Simulation summary

| compound | system | functional | remark | result |
|---|---|---|---|---|
| reaction NbCp(CO)4* → Nb(CO)4* + (Cp)* on Si-terminated NbSi2(10-12) | - | harmonic transition-state theory on RPBE//rev-vdW-DF2 | the surface itself rearranges; the barrier may be far too high, as the path may not begin at the reactant's lowest pose | log10 of the backward rate constant in s⁻¹ (300 °C, per site at unit coverages) -3.4 |
| the reaction EtCpH* → (EtCp)* + H* on Ru(0001) | EtCpH: 1-ethylcyclopentadiene | harmonic transition-state theory on r2SCAN+rVV10//rev-vdW-DF2 | the same calculation in rev-vdW-DF2 missed its lab check on barriers | log10 of the forward rate constant in s⁻¹ (200 °C) 11.4; log10 of the forward rate constant in s⁻¹ (300 °C) 11.8; log10 of the forward rate constant in s⁻¹ (400 °C) 12.2; log10 of the backward rate constant in s⁻¹ (300 °C, per site at unit coverages) 3.4; log10 of the reaction probability per collision from the gas (300 °C) 0.0 |